Computed values

Calculations on Ti3VC3 [Cmcm] with r2SCAN yield a stiffness matrix element C11 of 430 GPa, a stiffness matrix element C12 of 129 GPa, a stiffness matrix element C13 of 114 GPa, a stiffness matrix element C22 of 398 GPa, a stiffness matrix element C23 of 78.1 GPa and a stiffness matrix element C33 of 460 GPa.

Calculations on Sr2PdZn3 [Pmm2] with r2SCAN yield a stiffness matrix element C44 of 15.9 GPa, a stiffness matrix element C55 of 18.3 GPa and a stiffness matrix element C66 of 17.9 GPa.

With r2SCAN+rVV10, we obtain for titanium sulfide (Ti5S8) [Pm] a stiffness matrix element C11 of 155 GPa, a stiffness matrix element C12 of 32.8 GPa, a stiffness matrix element C13 of 20.1 GPa, a stiffness matrix element C22 of 161 GPa, a stiffness matrix element C23 of 19.9 GPa and a stiffness matrix element C33 of 69.1 GPa.

Calculations on magnesium titanium vanadium sulfide (Mg2Ti3VS8) [Cm] with r2SCAN yield a stiffness matrix element C46 of 8.7 GPa.

With r2SCAN+rVV10, we obtain for PbC2O4 [P-1] a stiffness matrix element C11 of 38.9 GPa, a stiffness matrix element C12 of 31.7 GPa, a stiffness matrix element C13 of 18.8 GPa, a stiffness matrix element C22 of 84.3 GPa, a stiffness matrix element C23 of 34.8 GPa and a stiffness matrix element C33 of 49.3 GPa.

With r2SCAN, we obtain for potassium zinc oxide (K4ZnO3) [P-1] a stiffness matrix element C24 of 1.3 GPa, a stiffness matrix element C25 of -1.9 GPa, a stiffness matrix element C26 of -3.4 GPa, a stiffness matrix element C34 of -2.5 GPa, a stiffness matrix element C35 of 0.8 GPa and a stiffness matrix element C36 of -5.6 GPa.

With r2SCAN, we obtain for PdZnTeO6 [P-31c] a stiffness matrix element C11 of 316 GPa, a stiffness matrix element C12 of 133 GPa, a stiffness matrix element C13 of 87.0 GPa, a stiffness matrix element C33 of 169 GPa, a stiffness matrix element C44 of 45.7 GPa and a stiffness matrix element C15 of -20.0 GPa.

With r2SCAN, we obtain for Sc6PtZn5 [Cmmm] a stiffness matrix element C44 of 74.1 GPa, a stiffness matrix element C55 of 74.1 GPa and a stiffness matrix element C66 of 27.4 GPa.